r2SCAN gives hexagonal YbBeSn (space group P6_3mc) a formation energy of -0.40 eV/atom. PBE predicts that tetragonal Sr3Ge2O7 (space group I4/mmm) has a density of 5.72 g/cm³, an energy above competing phases of 115 meV/atom and a cohesive energy of 5.15 eV/atom. r2SCAN gives hexagonal Na2Li3AuSb2 (space group P6_3/mmc) a volume of 23.0 Å³/atom. r2SCAN predicts that CaTiS2 (space group R-3m) has a formation energy of -1.90 eV/atom. r2SCAN gives orthorhombic W2CoB2 (space group Immm) a shear modulus of 228 GPa and a Young's modulus of 564 GPa. PBEsol+DMFT at 600 K, paramagnetic gives BaCr2O4 (space group P21/m) (double counting: following, kelvin: 600) a gap of the paramagnet by DMFT of 2.9 eV, a paramagnet's largest lasting local moment along one axis by DMFT of 2.9 μB and a largest instantaneous local moment along one axis by DMFT of 3.06 μB. r2SCAN predicts that LiCoSi2 (space group Fm-3m) has a volume of 10.8 Å³/atom. HSE06 predicts that monoclinic Na3AgBi2O6 (space group C2) has a formation energy of -1.11 eV/atom. r2SCAN predicts that monoclinic Li3Mn5N4 (space group Cm) has a density of 4.29 g/cm³, an energy above competing phases of 92 meV/atom, a cohesive energy of 3.81 eV/atom and a states at Fermi level of 0.12 per eV per atom. r2SCAN+U gives K2NaTiF6 (space group Immm) (remark: the magnetic order is undecided) a magnetic moment of 0.10 μB/atom. r2SCAN gives tetragonal SiO2 (silicon dioxide) (space group I-4) a density of 1.49 g/cm³, an energy above competing phases of 129 meV/atom and a cohesive energy of 6.34 eV/atom. Measurements on SiO2 (α) find a density of 2.6 g/cm³. Measurements on SiO2 (α-tridymite) find a cohesive energy of 6.3675 eV per atom (0 K). r2SCAN predicts that orthorhombic LiBO2 (lithium metaborate) (space group Pna2_1) has a mean linear thermal expansion at 300 K in the full quasi-harmonic approximation by r2SCAN of 7.1 10⁻⁶/K and a share of the positive part of the expansion at 300 K that modes with a negative Grüneisen parameter cancel, by r2SCAN of 1 %.